According to DFT-LDA, monoclinic Hf0.5Zr0.5O2, space group P21/c, doped with gadolinium (12.5% of cation sites) and containing 3.12% compensating oxygen vacancies (in-plane cell vectors of the polar phase's (111) plane scaled by +2% biaxial strain, own orientation of lowest energy, one special quasi-random Hf14Zr14Gd4O62 cell) (remark: not checked against measurements) has a mean static dielectric constant at fixed strain of 19.3, a static εzz at fixed strain, z along the film normal, the long axis at about 55° and the twofold axis at about 55° to z, and z within the obtuse angle of 19.5, a one third of the trace of the optical dielectric tensor of 5.15, a smallest principal value of εr^S (static) of 17.0, an intermediate principal static dielectric constant at constant strain of 19.9 and a highest principal static k value at fixed strain of 20.9.